Q: What does DFT-PBE give for Mo3Fe3AlGe (space group Pm, no. 6)?
A: The magnetic moment per atom is 0.76 μB per atom.

Q: What does RPBE give for Fe2CoPd (space group P4/mmm, no. 123) (-0.8% uniaxial strain along [100])?
A: The magnetic moment per atom is 1.98 μB per atom.

Task: estimate the DFT-PBE result for RuCoPtNi (space group Pmmm).
Answer: magnetic moment per atom 0.92 μB per atom

Task: estimate the DFT-r2SCAN result for CoAgIn5Sn (space group P4mm, no. 99) (at 1.5 GPa).
Answer: magnetic moment per atom 0.10 μB per atom

Task: estimate the DFT-PBE result for La3MnBr3 (space group Pm-3m) (spins alternating (111) planes).
Answer: magnetic moment per atom 0.00 μB per atom

Q: What does DFT-PBE give for VSeTe (space group P-6m2, no. 187) (on the lattice of MoSeTe)?
A: The magnetic moment per atom is 0.31 μB per atom.

Task: estimate the DFT-PBEsol result for FeCr2Se4 (space group Fd-3m) (on the lattice of FeCr2S4).
Answer: magnetic moment per atom 0.34 μB per atom

Q: What does DFT (LDA) give for L12 Ni3Mn (space group Pm-3m, no. 221)?
A: The magnetic moment per atom is 1.00 μB per atom.
In experiments on it, the saturation moment per atom is 1.015 μB (ordered, annealed 3 weeks at 470 C, extrapolated to infinite field and 0 K, specific magnetization).

Q: What does DFT-r2SCAN give for LiCrMn3O8 (space group R3m, no. 160)?
A: The magnetic moment per atom is 0.92 μB per atom.

Q: What does MS2 give for VTaO4 (space group Cmmm, no. 65)?
A: The magnetic moment per atom is 0.33 μB per atom.

Task: estimate the DFT-PBE result for MnPS3 (space group C2/m, no. 12) (+0.8% biaxial strain in the (001) plane).
Answer: magnetic moment per atom 0.00 μB per atom

Q: What does PBE+U give for Li3Fe2Si2O8 (space group Pc, no. 7)?
A: The magnetic moment per atom is 0.07 μB per atom.

Q: What does DFT (LDA) give for CuSiN2 (space group I-42d) (at 2.5 GPa)?
A: The magnetic moment per atom is 0.09 μB per atom.

Task: estimate the DFT-r2SCAN result for gamma′-Fe4C (spins ferromagnetic).
Answer: magnetic moment per atom 2.11 μB per atom

Q: What does DFT-PBEsol give for Ti2VMn2Zn3 (space group Amm2, no. 38) (remark: doubtful)?
A: The magnetic moment per atom is 0.43 μB per atom.

Q: What does PW91 give for BaCoNiAs2 (space group I-4m2) (remark: doubtful)?
A: The magnetic moment per atom is 0.20 μB per atom.

Task: estimate the DFT-PBEsol result for Cu2CoSnS4 (space group C2) (on the lattice of Cu2CoSnSe4).
Answer: magnetic moment per atom 0.00 μB per atom

Task: estimate the DFT-PBEsol result for CoAl (space group R-3m, no. 166).
Answer: magnetic moment per atom 0.31 μB per atom

Q: What does DFT-r2SCAN give for Sr4Fe6TeO16 (space group Fmm2, no. 42)?
A: The magnetic moment per atom is 0.00 μB per atom.

Task: estimate the DFT-PBEsol result for MoNbTi2O8 (space group C2/m, no. 12) (at 4 GPa).
Answer: magnetic moment per atom 0.13 μB per atom

Task: estimate the DFT-r2SCAN result for Fe3CoPtNi (space group P3m1, no. 156) (-2.25% biaxial strain in the (0001) plane, other dimensions held).
Answer: magnetic moment per atom 1.79 μB per atom

Task: estimate the DFT (LDA) result for Fe2Co5Pt3 (space group P3m1, no. 156).
Answer: magnetic moment per atom 1.35 μB per atom

Q: What does DFT-HSE06 give for KMnI3 (space group P63/mmc, no. 194)?
A: The magnetic moment per atom is 0.00 μB per atom.

Q: What does DFT-r2SCAN give for W7Co (space group C2/m) (remark: not the ground state)?
A: The magnetic moment per atom is 0.28 μB per atom.

Task: estimate the DFT-PBEsol result for a 2D sheet of Ge2MoCrTe6.
Answer: magnetic moment per atom 0.58 μB per atom

Task: estimate the PBE+U result for Sr2NiGaF9 (space group P21, no. 4).
Answer: magnetic moment per atom 0.15 μB per atom

Q: What does PBE+U give for CaCoCO4 (space group Ccc2, no. 37)?
A: The magnetic moment per atom is 0.00 μB per atom.

Q: What does DFT-PBEsol give for LaSc2RuO6 (space group R3, no. 146)?
A: The magnetic moment per atom is 0.10 μB per atom.

Task: estimate the DFT-PBEsol result for MgCuAl4O8 (space group F-43m, no. 216) (+2% uniaxial strain along [001]).
Answer: magnetic moment per atom 0.07 μB per atom

Task: estimate the PBEsol+U result for HfWTi2O8 (space group Cmmm) (-3% uniaxial strain along [100]).
Answer: magnetic moment per atom 0.17 μB per atom

Q: What does WC give for rutile VO2 (+2.4% biaxial strain in the (001) plane)?
A: The magnetic moment per atom is 0.32 μB per atom.

Task: estimate the WC result for LaFeO3 (space group R-3c, no. 167) (at 12 GPa).
Answer: magnetic moment per atom 0.51 μB per atom
Experimentally, LaFeO3 (orthorhombic perovskite, Pnma) at ambient pressure has a saturation moment per atom of 0.0088 μB (single crystal, in a saturating field, weak ferromagnetic moment of canted antiferromagnet, bulk).